Simulation summary

LAK with a full core hole on r2SCAN geometries predicts that an O atom (neighbours Ga at 1.86 Å (which has 4 O), Zn at 1.96 Å (4 O), In at 2.31 Å (6 O), In at 2.35 Å (5 O)) in amorphous InGaZnO4 generated with a cooling rate of 270 K/ps (undefected host, quenched structure no. 3, broadening width 1 eV, energies corrected to reproduce the experimental peak in ZnO) (remark: not checked against measurements; a learned potential made the glass) has a maximum cross-section σ_max of the 1st of 3 O K-edge absorption peaks of 1.14 Mb, an O K-edge absorption cross section at the 2nd of 3 peaks of 0.44 Mb and an oxygen K-edge X-ray absorption cross section at peak 3 of 3 of 0.34 Mb. r2SCAN with a full core hole predicts that an O atom (neighbours Ga at 1.85 Å (which has 4 O), In at 2.08 Å (5 O), In at 2.19 Å (4 O); 3.57 Å from the defect) at an O vacancy (charge 0; the missing O was bonded to 1 In, 1 Ga and 2 Zn; nearest metals Zn at 1.6 Å, In at 1.9 Å, Zn at 2.3 Å, Ga at 2.5 Å and Zn at 3.2 Å) in amorphous In-Ga-Zn oxide (In:Ga:Zn = 1:1:2) (1 eV broadening, energy scale calibrated to ZnO's measured peak) (remark: not checked against measurements; a learned potential made the glass; it may ionize in a larger cell; includes a lasting rearrangement of the glass) has a maximum cross-section σ_max of the 1st of 3 O K-edge absorption peaks of 1.12 Mb, an O K-edge absorption cross section at the 2nd of 3 peaks of 0.86 Mb and an oxygen K-edge X-ray absorption cross section at peak 3 of 3 of 0.36 Mb. r2SCAN with a full core hole gives an O atom (neighbours In at 2.12 Å (which has 5 O), In at 2.14 Å (5 O), In at 2.16 Å (6 O), In at 2.34 Å (7 O)) in indium gallium oxide (amorphous, 3 In per 1 Ga) (undefected host, quenched structure no. 1, broadening width 1 eV, energies corrected to reproduce the experimental peak in ZnO) (remark: not checked against measurements; a learned potential made the glass) a maximum cross-section σ_max of the 1st of 3 O K-edge absorption peaks of 0.92 Mb, an O K-edge absorption cross section at the 2nd of 3 peaks of 0.80 Mb and an oxygen K-edge X-ray absorption cross section at peak 3 of 3 of 0.83 Mb. r2SCAN with a full core hole predicts that an O atom (neighbours Zn at 1.93 Å (which has 4 O), Zn at 1.96 Å (5 O), In at 2.12 Å (5 O), Zn at 2.32 Å (5 O)) in amorphous phase of In-Ga-Zn-O with 4:2:3 cation stoichiometry (undefected host, quenched structure no. 4, broadening width 1 eV, energies corrected to reproduce the experimental peak in ZnO) (remark: not checked against measurements; a learned potential made the glass) has a maximum cross-section σ_max of the 1st of 4 O K-edge absorption peaks of 0.83 Mb, an O K-edge absorption cross section at the 2nd of 4 peaks of 1.02 Mb, an oxygen K-edge X-ray absorption cross section at peak 3 of 4 of 0.71 Mb and a maximum cross-section of the 4th of 4 peaks in the O K-edge absorption spectrum of 0.59 Mb.